First-principles data

## S in hcp Ru at the symmetric tilt grain boundary with boundary plane (11-22) and rotation axis [1-100], interstitial site of lowest energy, 1 impurity atom per 0.95 nm²
r2SCAN results
remark: this method missed its lab check
E_seg vs. substitutional solute in bulk Ru (E_seg < 0: segregation favored): -0.65 eV

## the gas-phase abstraction ScCp2Cl + SiCl3 → ScCp2 + SiCl4
r²SCAN-D4//ωB97X-D3(BJ) results
remark: the same calculation in ωB97M-V missed its lab check on activation energies; the saddle lies below the separated products
Δ‡H at 298 K (doublet PES, referenced to separated reactants): -52.2 kJ/mol

## a-InZnO (In:Zn = 2:1), O atom (of those within 4 Å) whose 1s level changes most at interstitial H (charge -1)
r2SCAN results
remark: such values missed their lab check; a learned potential made the glass; some sites may ionize in a larger cell; some sites aren't minima in HSE06; some sites include a lasting rearrangement of the glass; most sites probably have a lower form
unsigned ¹⁷O QCC (C_Q), avg. of 33 sites: 3.41 MHz
smallest absolute ¹⁷O NQCC (C_Q) of 33 oxygen sites: 1.13 MHz
¹⁷O NMR quadrupolar coupling magnitude abs(C_Q), highest of 33 sites: 5.62 MHz
¹⁷O C_Q magnitude std. dev. (1σ, 33 sites): 1.21 MHz
absolute value of C_Q(¹⁷O), averaged over the 4 sites with 2 In + 1 Zn coordination: 4.69 MHz
absolute value of C_Q(¹⁷O), averaged over the 4 sites with 2 In + 2 Zn coordination: 3.31 MHz

## aqueous-phase reaction between HBr and Cd(OH)(SeH)(H2O)2 forming CdBr(OH)(H2O)2 and SeH2, pure water as a continuum only, non-dissociated solutes at 1 mol/L
PBE0-D3(BJ)/SMD//B3LYP-D4 results
remark: checked against only a few measurements
Gibbs free energy of reaction at 25 °C: -44.0 kJ/mol

## C dangling bond (backed by three Si) with added OH near the interface of Al2O3 on 4H-SiC(0001), d = 1.0 Å into 4H-SiC, interface 2: Al2O3/C-face 4H-SiC(000-1)
r2SCAN results
remark: one site in one model; a metastable level in HSE06; a lower structure may be missing; includes a wider rearrangement of the stack; involves a charge that breaks a bond of the interface's own; its depth differs with its charge; the same calculation in HSE06 missed its lab check
thermodynamic transition level ε(0/-1) relative to the 4H-SiC valence band maximum: 1.27 eV

## amorphous In-Ga-Zn oxide (In:Ga:Zn = 1:2:1), O atom (bonded to 3 Ga; 3.45 Å from the defect) at interstitial H (charge +1; as a hydroxyl; nearest metals Ga at 2.5 Å, In at 2.7 Å, In at 3.0 Å, Zn at 3.0 Å and Ga at 3.1 Å)
r2SCAN results
remark: such values missed their lab check; a learned potential made the glass
C_Q (e²qQ/h) of ¹⁷O: 4.78 MHz
EFG asymmetry parameter η: 0.30

## the reaction C2H5* + O* → CH3CH* + OH* on Rh(100)
optB88-vdW//rev-vdW-DF2 results
remark: not checked against measurements
ΔE_rxn (species adsorbed separately): -0.27 eV

## a 5-layer stack of MoS2 in AbA BcB AbA CaC AbA stacking, sites lettered from the bottom, anions in capitals
rev-vdW-DF2 results
remark: not checked against measurements; this method probably binds layers somewhat too strongly
binding energy per interface between layers: 22.66 meV/Å²